DFT results

We ran r2SCAN+U+rVV10 on orthorhombic NH4CoPO4·H2O [Pnma] and found that its electron effective mass is 33.00 m_e.
We ran HSE on Zn3Rh3O8 [R-3m] and found that its sizes of the largest moments within atomic spheres (Rh) is 0.19 μB.